Computed values

CH₃OH adsorbed on Mo(110) with an F precoverage of 10.7 nm⁻², 1.12 nm² cell; r²SCAN+rVV10//rev-vdW-DF2 (remark: the same calculation in rev-vdW-DF2 missed its lab check on clean surfaces; the layer rearranges into a lower form than its reference); adsorption energy (negative if bound) -1.30 eV; change in adsorption energy from the clean surface (positive if weaker) -0.34 eV
OH-terminated α-Al₂O₃(0001) with a bridging OH density of 15.3 nm⁻², ordered monolayer of the aminosilane C12H29NSi (O-H* + R-SiMe2(NMe2) → O-SiMe2R* + HNMe2, R = octyl); optB88-vdW on rev-vdW-DF2 geometries (remark: not checked against measurements; a small difference, which magnifies errors); reaction energy per added molecule (on going from 2.04 to 2.56 per nm², negative if favourable) -1.0 eV; reaction energy per added molecule (on going from 2.56 to 3.41 per nm², negative if favourable) 2.4 eV
Zr(NEtMe)4 adsorbed on α-cristobalite SiO2(101) with 4.9 Si-CH3 per nm², coverage 0.61 per nm², intact; ωB97M-V//r²SCAN+rVV10 (remark: not checked against measurements); adsorption energy (negative if bound) -0.73 eV
amorphous In-Ga-Zn oxide (In:Ga:Zn = 1:3:2), In atom (with a share of the trapped electrons; neighbours O at 2.23, 2.36 and 2.37 Å; nearest metal Ga at 3.01 Å; 3.85 Å from the defect) at interstitial H (charge -1; as a hydroxyl; nearest metals Ga at 2.4 Å, Ga at 2.5 Å, Ga at 2.5 Å, Ga at 2.7 Å and In at 3.3 Å); HSE06 on r²SCAN geometries (remark: such values missed their lab check, which had only other elements; a learned potential made the glass; it may ionize in a larger cell; metals trap two of the electrons, and in HSE06 such forms are almost never as stable as charge +1); quadrupole coupling C_Q of ¹¹⁵In 251 MHz; field-gradient asymmetry η 0.76
elemental silicon, Pd_Si defect, charge -1, spin 1/2, about C1 symmetry, nucleus: Si with 4 Si at 2.35 to 2.36 Å, 6.0 Å from the atom with the most spin; HSE06 (remark: not the lowest state that a search found; the ground state is unsure; the isotropic part lacks core polarization); isotropic ²⁹Si hyperfine coupling a -29.7 MHz; axial ²⁹Si hyperfine coupling b (A∥ = a + 2b) -3.94 MHz
free-standing monolayer h-BN hosting C at one B site beside one missing N atom; r²SCAN+rVV10+SOC (remark: an unsure charge correction; such values missed their lab check); transition level above valence band (-1/-2) 5.62 eV; transition level relative to the vacuum level (-1/-2) -0.42 eV
amorphous InGaZnO4 of low density (5.53 g/cm³), O atom (bonded to 4 In at 2.11 to 2.21 Å), defect-free, quenched sample 6; HSE06 on r²SCAN geometries (remark: such values missed their lab check; a learned potential made the glass); quadrupole coupling C_Q of ¹⁷O 1.28 MHz
H_i (intralayer) in free-standing monolayer 1T-PtSe₂; r²SCAN+rVV10+SOC (remark: the same atoms are lower as another defect; such values missed their lab check); transition level above valence band (+1/0) -0.36 eV; transition level below conduction band (+1/0) 1.76 eV; transition level relative to the vacuum level (+1/0) -6.11 eV